{"formula": "FeCoPtNi", "sg": "#47", "case": "substitutional Pd impurity at the Ni site (Pd_Ni), doped with 12.5% palladium", "xc": "DFT-PBEsol", "density of states within about 0.4 eV of the Fermi level [states/eV per atom]": 0.840, "spin polarisation near the Fermi level [%]": -41.23, "net spin moment of the cell [μB]": 44.31, "largest spin moment on one atom [μB]": 2.878}
{"formula": "lanthanum nickel borocarbide", "sg": "#139", "case": "neutral missing C atom (V_C), 30-atom host supercell", "xc": "DFT-PBEsol", "density of states within about 0.4 eV of the Fermi level [states/eV per atom]": 0.435}
{"formula": "Co3NiSi8", "sg": "#221", "xc": "LDA (VWN)", "density of states within about 0.4 eV of the Fermi level [states/eV per atom]": 0.268}
{"formula": "B2 NiAl", "sg": "Pm-3m", "case": "neutral N interstitial, 32-atom cell", "xc": "DFT-r2SCAN", "density of states within about 0.4 eV of the Fermi level [states/eV per atom]": 0.382}
{"formula": "PtPdSi", "sg": "#157", "xc": "DFT-PBE", "density of states within about 0.4 eV of the Fermi level [states/eV per atom]": 0.199}
{"formula": "Ni3CuAl4", "sg": "R-3m", "xc": "DFT-PBE", "density of states within about 0.4 eV of the Fermi level [states/eV per atom]": 0.332}
{"formula": "hexagonal close-packed silver", "xc": "DFT (LDA)", "remark": "doubtful: the k-mesh, or the interpolation on it, may be too coarse", "density of states within about 0.4 eV of the Fermi level [states/eV per atom]": 0.288}
{"formula": "B1 lanthanum monoselenide", "case": "neutral La interstitial (La_i), 32-atom host supercell", "xc": "DFT-r2SCAN", "density of states within about 0.4 eV of the Fermi level [states/eV per atom]": 0.587}